DFT results

Calculations on Sc8Fe2Au [C2/m] with DFT (r2SCAN) yield a resistivity times mean free path along worst axis of 59.2 ×10⁻¹⁶ Ω m².
With r2SCAN+rVV10, we obtain for Ca6IrTe2 [P-62m] a resistivity times mean free path along worst axis of 129 ×10⁻¹⁶ Ω m².